Calculated properties

According to DFT-HSE06, LiTl2GaF6 (No. 164) has a theoretical smallest direct gap of 6.196 eV.